According to r²SCAN, the Ti₃Cu₂O₈(111) surface in C2/m, no. 12 (terminated by O over CuTiO₂) has a surface energy σ of 0.72 J m-2.